Formula & Case & Theory & Remark & Absolute IR intensity A per cell (E-field perpendicular to the surface) [km/mol] \\
\hline
amorphous SiO$_2$ with 2.1 OSiMe3/nm² and 2.1 OH/nm² & band of the antisymmetric C-H stretch of CH3 bonded to Si (18 modes per cell), 1.5 nm² per periodic cell & r²SCAN+rVV10 & not checked against measurements; one small patch, and a learned potential made the glass & 29 \\
β-Si3N4(0001) with 6.0 NH2 and 6.0 NH per nm² & band of the antisymmetric N-H stretch of weakly hydrogen-bonded NH2 bonded to Si (the lower in wavenumber of 2 such; one mode per cell) at the reacting site after the step Mo(CO)6 → Mo(CO)5* + CO, 1.5 nm² cell & PBEsol & not checked against measurements; the product may have lower forms & 28 \\
otherwise H-terminated Si(110) & band of the Si-H stretch of SiH bonded to three Si (2 modes per cell) at the reacting site before the step PH3(g) → PH2* + H* (at two bonded surface atoms (bare Si and bare Si)), 1.3 nm² per periodic cell & PBEsol & not checked against measurements & 16 \\